First-principles data

A surface O atom (bonded to O and 2 Hf; 1.5 Å below the adsorbate-free surface's top heavy atom; one of 2 alike) beside reacted XeF2 (split into Xe (on Hf) and 2 × F (on Hf)) on pristine monoclinic HfO<sub>2</sub>(-111) (adsorbed at an areal density of 0.76/nm²) was studied in r2SCAN ΔSCF on r2SCAN+rVV10 geometries (remark: its lab check passed, but had no case like this; other products may be lower), where its O 1s XPS shift due to initial-state effects, measured from the substrate's own peak equals 1.57 eV.
An O atom (in C4H12NO3Si; bonded to C and O) of the adsorbed product of the step O-SiMe2(NMe2)* + O3 → O-SiMe2(NMeCH2-OOOH)* (earlier: SiMe2(NMe2)2 binds at O-H and loses NMe2 as HNMe2) on (101) surface of α-cristobalite SiO<sub>2</sub> with a single-silanol density of 4.9 nm⁻² (adsorbed at an areal density of 0.61/nm²) was studied in r2SCAN ΔSCF on r2SCAN+rVV10 geometries (remark: its lab check passed, but had no case like this; the product may have lower forms), where its O 1s XPS shift due to initial-state effects, measured from the substrate's own peak equals 1.99 eV.
Within PBEsol ΔSCF on HSE06 geometries, an O atom (bonded to 2 Si at 1.62 Å with an angle of 149°; 1.6 Å from the defect's centre; 1.8 Å into the amorphous SiO2 from the interface) at a Si dangling bond (backed by two O and one Si) (charge 0; spin moment 1 μB; 1.4 Å into the amorphous SiO2 from the interface) in a stack of Si(110)–SiO<sub>2</sub> interface (remark: atoms' shifts narrowly missed their lab check; one small model of the interface) is found to have an initial-state contribution to the O 1s core-level shift relative to the mean line position inside defect-free amorphous SiO<sub>2</sub> of 0.10 eV and a screening contribution to the O 1s binding-energy shift with respect to the average inside the a-SiO<sub>2</sub> without the defect of -0.90 eV.
An O atom (in C6H18N3O3Zr; bonded to 2 O) of the adsorbed product of the step O-Zr(NMe2)3* + O3 → O-Zr(NMe2)2(NMeCH2-OOOH)* (earlier: Zr(NMe2)4 binds at O-H and loses NMe2 as HNMe2) on hydroxyl-covered monoclinic ZrO<sub>2</sub>(-111) with a bridging OH density of 4.5 × 10¹⁴ cm⁻² (adsorbed at an areal density of 0.75/nm²) was studied in r2SCAN ΔSCF on r2SCAN+rVV10 geometries (remark: not checked against measurements; the product may have lower forms), where its initial-state part of the O 1s shift (relative to O bonded to 2 O in gaseous O3) equals -4.53 eV.
Within r2SCAN ΔSCF on r2SCAN+rVV10 geometries, an O atom (bonded to Mo, and to Al of the surface) of intact adsorbed MoOCl4 on bare (0001) surface of α-Al<sub>2</sub>O<sub>3</sub> (adsorbed at an areal density of 0.73/nm²) (remark: not checked against measurements; partly dissociated, with a bond stretched by over 18%; a bond of the surface opens) is found to have an initial-state component of the O 1s binding energy shift with respect to O bound to Mo in gaseous MoOCl<sub>4</sub> of -0.51 eV.
A surface O atom (bonded to 2 La, and to Hf of the adsorbate; 0.3 Å below the adsorbate-free surface's top heavy atom) beside the adsorbed product of the step O-H* + Hf(NMe2)4 → O-Hf(NMe2)3* + HNMe2 on hydroxylated hexagonal La2O3(0001), with 10.0 OH per nm² (coverage 0.83 per nm²) was studied in r2SCAN ΔSCF on r2SCAN+rVV10 geometries (remark: its lab check passed, but had no case like this; one of several forms of this termination; the surface is metastable, as it has a lower form; the substrate's O line converged slowly; the product may have lower forms), where its O 1s XPS shift due to initial-state effects, measured from the substrate's own peak equals -0.03 eV.